* gaseous trichloro(propyl)silane (Si(nPr)Cl3), C atom (bonded to 3 H and C), isolated molecule: PBEsol ΔSCF on r2SCAN+rVV10 geometries C 1s core ionization energy (vacuum-level reference, calibrated using one measured peak) 290.81 eV, C 1s binding energy shift relative to C bonded to 4 H in gas-phase CH<sub>4</sub> -0.03 eV
* polar orthorhombic (Pca21) Hf0.5Zr0.5O2 with Al on 12.5% of the cation sites and compensating vacancies on 3.12% of the O sites, (001) film at 0% biaxial strain, one quasi-random Hf14Zr14Al4O62 cell: DFT-PBEsol (remark: not checked against measurements; the polar phase is strongly distorted; a more distorted form of the stress-free polar phase is lower; linear only in small fields) mean static dielectric constant at fixed strain 51.1, static dielectric constant normal to the film at fixed strain 99.3, static dielectric constant for E ∥ a (long axis), clamped cell 21.6, constant-strain static dielectric constant, b-axis component 32.4, static dielectric constant along the polar c axis at fixed strain 99.3
* amorphous Ga-Zn-O with Ga:Zn = 1:2, Zn atom (with a share of the trapped electrons; neighbours O at 1.99, 2.04 and 2.06 Å; nearest metal Ga at 2.57 Å; 1.63 Å from the defect) at an O vacancy (charge 0; the missing O was bonded to 1 Ga and 2 Zn; nearest metals Ga at 1.5 Å, Zn at 1.6 Å, Zn at 2.0 Å, Ga at 3.1 Å and Zn at 3.6 Å): LAK ΔSCF on r2SCAN geometries (remark: not checked against measurements; a learned potential made the glass) XPS chemical shift ΔE<sub>b</sub> of the Zn 2p level relative to its mean in the defect-free film 0.03 eV
* amorphous TiO<sub>2</sub> film surface with an areal OH density of 4.1/nm², reaction O-H* + HfCp(OMe)3 → O-Hf(OMe)3* + CpH (HfCp(OMe)3 = (cyclopentadienyl)trimethoxohafnium), 1.46 nm² cell: ωB97M-V//r2SCAN+rVV10 (remark: r2SCAN+rVV10 missed its lab check on barriers; a higher saddle may lie on the way; one patch of a glass that a learned potential made) E<sub>TS</sub> − E<sub>IS</sub>, with the adsorbed state as initial state (IS) 1.34 eV, transition-state level, with the zero of energy at the separated reactants -1.07 eV
* cleavage of free MgCl(SH)⁺ into Mg(SH) and Cl with the charge retained on the Cl fragment: ωB97M-V//ωB97X-D3(BJ) (remark: not checked against measurements) dissociation energy D_0 8.19 eV
* P at the Cu(111)/3C-SiC(111) coincidence interface with Si-terminated SiC, one solute atom per 0.72 nm², matched at 13:9 surface cells, rotated by 13.9°, SiC strained by -1.4% and -1.4%: DFT-PBEsol (remark: the same calculation in r2SCAN missed its lab check; an idealized interface, with no sites tried inside the SiC; the conductor would break within itself first; includes a transfer of charge that parted faces wouldn't have) Δ(2γ_int) per solute atom in the Rice-Wang model, solute on the SiC fracture surface (negative = embrittling) -1.69 eV
* aqueous oxidation of the Si-C bond of Si(OSiH3)3-CH3 (a cluster model of a low-k organosilicate) by peracetic acid, 3 further explicit waters, etchant at 1 mol/L, multistep oxidation: r2SCAN-D4/SMD//B3LYP-D4 (remark: this method missed its lab check; in ωB97M-V/SMD it lies below a neighboring minimum, so is no barrier from that side) ΔG<sub>TS1</sub> vs. isolated reactants (Si–O bond making plus 3 H transfers, T = 25 °C) 80.1 kJ/mol
* aqueous half-reaction [IrCl2(H2O)4]²⁺ + e⁻ ⇌ [IrCl2(H2O)4]⁺: ωB97M-V/SMD//B3LYP-D4 with 12 explicit outer waters (remark: the method's mean absolute error on like measurements is 0.19 V) standard reduction potential on the SHE scale 1.65 V
* amorphous InGaZnO_x (In/Ga/Zn molar ratio 5/1/3), O atom (bonded to 3 In and 1 Zn; 2.77 Å from the defect) (the highest in coupling of 3 such) at interstitial H (charge -1; as H on metal; nearest metals In at 2.0 Å, In at 2.0 Å, Zn at 2.4 Å, Zn at 2.8 Å and In at 3.6 Å): LAK on r2SCAN geometries (remark: such values missed their lab check; a learned potential made the glass; usually not the lowest form at this charge) ¹⁷O quadrupole coupling C_Q (eQV_zz/h) 2.41 MHz
* Cu (copper) (space group Fm-3m), freestanding (111) thin film (t = 1.86 nm), 9 atomic layers, with 9 H atoms/nm² adsorbed in an ordered layer on the top face, 300 K, current along [10-1]: DFT (r2SCAN) (remark: not checked against measurements) width-normalized ballistic conductance 19.0 G₀/nm, Sharvin conductance per unit area 0.792 ×10¹⁵ S/m², area-normalized ballistic conductance relative to bulk 0.674, σ/σ<sub>bulk</sub> (same constant τ) 0.498, ballistic conductance normalized to the clean-film value in the same crystallographic direction 0.668
* α-cristobalite SiO<sub>2</sub>(101) with 4.9 Q³ silanols/nm², Si atom (in H3OSi; bonded to 2 H and O, and to O of the surface) of the adsorbed product of the step O-SiH2I* + H2O → O-SiH2(OH)* + HI (earlier: SiH2I2 binds at O-H and loses I as HI), coverage 0.61 per nm²: r2SCAN+rVV10 (remark: the product may have lower forms) shortest Si-H bond distance 1.47 Å, longest Si–H bond length 1.48 Å, bond distance R(Si–O) 1.64 Å, Si–O bond length to the surface 1.62 Å, height above the topmost non-hydrogen atom of the adsorbate-free surface 1.5 Å
* wurtzite Al<sub>0.67</sub>Sc<sub>0.33</sub>N doped with 16.7% Ga on the cation sites, (0001) film at +3% biaxial strain, one quasi-random Al24Sc16Ga8N48 cell: DFT-PBEsol (remark: not checked against measurements) longitudinal sound velocity v<sub>33</sub>^D 7.64 km/s
* a regular Hf-O bond near the interface of orthorhombic Hf0.5Zr0.5O2(100) on amorphous SiO2, 0.2 Å into the orthorhombic Hf0.5Zr0.5O2 from interface 1, total charge 0, reaction: among the atoms of Hf-O + H2O, a step that breaks Hf-O, O-Si and O-H and forms O-H: r2SCAN+rVV10 (remark: one path at one site in one model; not checked against measurements) formation energy of the initial state from the neutral site and gas-phase H<sub>2</sub>O -1.24 eV, E<sub>FS</sub> relative to neutral site + H<sub>2</sub>O(g) -1.01 eV
* the reaction MoCl4* + H* → MoCl3* + HCl* on Mo(110) precovered with 10.7 H per nm², 1.12 nm² cell: r2SCAN+rVV10//rev-vdW-DF2 (remark: the same calculation in rev-vdW-DF2 missed its lab check on clean surfaces' barriers; it may split as it lands; the barrier may be too high, as the path starts above the reactants' lowest state; only an estimate, as no saddle converged) energy barrier measured from the isolated adsorbed reactants 2.86 eV
* Hf5Ir3 (space group P63/mcm), r2SCAN structure: hybrid DFT (HSE06) specific Sharvin conductance, (0001) plane 0.445 ×10¹⁵ S/m², specific Sharvin conductance, (10-10) plane 0.246 ×10¹⁵ S/m², specific Sharvin conductance, (11-20) plane 0.247 ×10¹⁵ S/m², specific Sharvin conductance, (10-11) plane 0.390 ×10¹⁵ S/m²
* amorphous InGaZnO_x (In/Ga/Zn molar ratio 3/1/1), O atom (bonded to 1 In and 2 Ga; 3.94 Å from the defect) at interstitial H (charge +1; as a hydroxyl; nearest metals In at 2.5 Å, In at 2.8 Å, In at 2.9 Å, In at 3.1 Å and In at 3.1 Å): DFT (r2SCAN) (remark: not checked against measurements; a learned potential made the glass; without the cell's charged background, about 0.2 eV higher per unit of positive charge; with the core hole its sign may differ) O 1s binding energy shift in the initial-state approximation, relative to the O mean in the pristine film 0.48 eV, initial-state O 1s core-level shift (CLS) from the same atom's binding energy in the pristine structure 0.44 eV
* Al (aluminum) (space group Fm-3m), cleavage fracture on a (111) plane decorated with Te_Al substitutional defects, 3.63 Te per nm² or 1 per 4 primitive cells of the plane, neutral cell, cut between atomic planes 2.30 Å apart: DFT (r2SCAN) (remark: the guests' form in the crystal is probably only metastable) traction at a rigid opening displacement of 0.25 Å 6.50 GPa, traction at a rigid opening displacement of 0.45 Å 8.20 GPa, traction at a rigid opening displacement of 0.65 Å 7.79 GPa, traction at a rigid opening displacement of 0.9 Å 6.64 GPa, traction at a rigid opening displacement of 1.4 Å 4.36 GPa, traction at a rigid opening displacement of 2.2 Å 2.04 GPa
* antipolar orthorhombic (Pbca) HfO2 with Y on 12.5% of the cation sites and compensating vacancies on 3.12% of the O sites, with the dopants filling adjacent cation planes in turn, normal to the polar phase's a axis, stress-free, Hf28Y4O62 cell: r2SCAN+rVV10 short lattice constant of the pseudocubic cell 5.053 Å, intermediate axis length of the pseudocubic unit cell 5.093 Å, longest edge of the pseudocubic cell 5.233 Å
* substrate-free ZrO<sub>2</sub> film with a thickness of 6 cation layers, cut parallel to the (010) plane of the polar Pca21 crystal, polar axis c, at +3% biaxial strain, bare: one-shot HSE06 on r2SCAN+rVV10 orbitals and geometries (remark: not checked against measurements) bulk energy difference ΔE (equally strained parent crystal minus unstrained monoclinic P21/c) 130.9 meV per cation
* gaseous Zn(iPr)2, name: diisopropylzinc: PBE0-D3(BJ)//ωB97X-D3(BJ) IE_v 7.88 eV
* the gas-phase reaction Bi(NH2)3 → Bi(NH2)2 + NH2: CCSD(T)//PBE0-D3(BJ) (remark: not checked against measurements) bond-breaking enthalpy at 298 K 245.2 kJ/mol
* polar orthorhombic hafnium oxide (space group Pca2<sub>1</sub>), (V<sub>O</sub> + H<sub>i</sub>) complex, charge +1, at a 3-fold site of O, C1 symmetry, atom: the defect's H, with 3 Hf and 2 O as neighbours: DFT (r2SCAN) (remark: the H fills the vacancy) single-atom spring constant k<sub>max</sub> along the stiffest direction with all other atoms clamped 6.24 eV/Å², on-site force constant along the intermediate principal axis (all other atoms fixed) 3.41 eV/Å², self-force constant along the softest principal axis with the rest of the lattice frozen 2.33 eV/Å², harmonic zero-point energy difference (H minus D) 55 meV
* antiparallel bilayer of PtSe2 on SnS2 midway between AbC AcB and AbC BaC stacking, sites lettered from the bottom, anions in capitals, strained to a common lattice: HSE06-D3(BJ) on r2SCAN+rVV10 geometries (remark: not checked against measurements) potential step (top vacuum minus bottom vacuum) -44.7 mV
* zinc blende gallium phosphide (space group F-43m), Sb<sub>P</sub>, neutral, 1e20 defects/cm³: r2SCAN + T-matrix and Boltzmann transport (remark: this method missed its lab check) ⟨τ<sub>ph</sub>-def⁻¹⟩ at 0.5 THz (mass difference only) 0.016 ns⁻¹, ⟨τ<sub>ph</sub>-def⁻¹⟩ at 1 THz (mass difference only) 0.32 ns⁻¹, ⟨τ<sub>ph</sub>-def⁻¹⟩ at 1.5 THz (mass difference only) 2.5 ns⁻¹, ⟨τ<sub>ph</sub>-def⁻¹⟩ at 2 THz (mass difference only) 18 ns⁻¹, ⟨τ<sub>ph</sub>-def⁻¹⟩ at 3 THz (mass difference only) 35 ns⁻¹
* wurtzite zinc oxide (space group P6<sub>3</sub>mc), Mn<sub>Zn</sub>, charge +2, spin 3/2, about Cs symmetry, nucleus: Zn with 4 O at 1.94 to 2.13 Å, 3.28 Å from the atom with the most spin, mean of 3 alike: PBEsol on HSE06 geometries (remark: the isotropic part lacks core polarization) isotropic hyperfine coupling constant of ⁶⁷Zn 3.13 MHz, ⁶⁷Zn anisotropic hyperfine constant b (A∥ = a + 2b) 0.28 MHz
* interstitial oxygen in amorphous InGaZnO<sub>4</sub> quenched at 270 K/ps, at a site where it rests at charge 0 as a peroxide ion, with O bonded to Ga at 1.95 Å, Zn at 2.02 Å, and O bonded to Zn at 1.95 Å, In at 2.15 Å: HISS (remark: a learned potential made the glass; not checked against measurements, and a related check on crystals missed; one site in one model) charge-state transition level (0/−2) under the CBM 1.39 eV, charge-state transition level (0/−2) referenced to the VBM 2.04 eV
* aqueous cleavage of the Si-Si bond of SiH(OSiH3)2-SiH3 (a cluster model of silicon's native oxide) by HF, 3 further explicit waters, etchant at 1 mol/L, an alternative to the lowest path found, associative path: r2SCAN-D4/SMD//B3LYP-D4 (remark: this method missed its lab check) Gibbs energy of activation at 25 °C taken as the largest increase from the reactants or any preceding minimum 84.5 kJ/mol
* gas-phase dissociation GaCl2(NHtBu) → GaCl(NHtBu) + Cl: r2SCAN-D4//ωB97X-D3(BJ) (remark: not checked against measurements) bond dissociation energy at 0 K 4.26 eV
* sinoite (disilicon dinitride oxide), (Al<sub>Si</sub> + V<sub>N</sub>) complex, charge +1, spin 1/2, about C1 symmetry, nucleus: N with 3 Si at 1.69 to 1.74 Å, 1.69 Å from the atom with the most spin: r2SCAN on HSE06 geometries (remark: this charge is never the stable one; not fully relaxed; in a test radical the isotropic part was over 25% off the all-electron value) isotropic hyperfine parameter A<sub>iso</sub> of ¹⁴N 13.8 MHz, b(¹⁴N) in A∥ = a + 2b 2.96 MHz
* gaseous GeMe, name: methylgermanium: binary-encounter-Bethe (BEB) theory on Hartree-Fock orbitals with an ωB97M-V threshold (remark: not checked against measurements) σ<sub>ion</sub> (total, electron impact, 8 eV) 0.289 Å², σ<sub>ion</sub> (total, electron impact, 10 eV) 0.905 Å², σ<sub>ion</sub> (total, electron impact, 12 eV) 1.71 Å², σ<sub>ion</sub> (total, electron impact, 15 eV) 2.66 Å², σ<sub>ion</sub> (total, electron impact, 20 eV) 4.39 Å², σ<sub>ion</sub> (total, electron impact, 30 eV) 6.39 Å²
* HCHO/TiN(100) with mixed N/Ti termination: detailed balance with unit sticking on rev-vdW-DF2 (remark: this method missed its lab check on binding energies) common logarithm of the desorption rate coefficient k<sub>des</sub> in s⁻¹ at 200 °C 4.2, common logarithm of the desorption rate coefficient k<sub>des</sub> in s⁻¹ at 300 °C 6.4, common logarithm of the desorption rate coefficient k<sub>des</sub> in s⁻¹ at 400 °C 7.9
* amorphous ZrO<sub>2</sub> film on amorphous Al<sub>2</sub>O<sub>3</sub>, Zr atom (bonded to 5 O at 2.05 to 2.42 Å; 2.4 Å from the defect's centre; 2.0 Å into the amorphous ZrO2 from the interface) at an O vacancy (charge +1; spin moment 1 μB; 3.1 Å into the amorphous ZrO2 from the interface) in a stack: PBEsol ΔSCF on HSE06 geometries (remark: atoms' shifts narrowly missed their lab check; one small model of the interface; the mean of any spin-split line; includes a wider rearrangement of the stack) Zr 3d binding energy shift relative to the average inside the defect-free amorphous ZrO<sub>2</sub> -0.41 eV